Task: estimate the RPBE ΔSCF on r2SCAN+rVV10 geometries result for a surface Pd atom (bonded to 9 Pd, and to F of the adsorbate; level with the adsorbate-free surface's top heavy atom; one of 6 alike) beside reacted F2 (split into 2 × F (on Pd)) on bare Pd(111) (coverage 0.95 per nm²) (remark: its lab check passed, but had no case like this; other products may be lower).
Answer: EB(Pd 3d5/2) (EF = 0, calibrated to one experimental line) 334.78 eV and Pd 3d5/2 chemical shift referenced to the substrate's own Pd 3d5/2 line -0.30 eV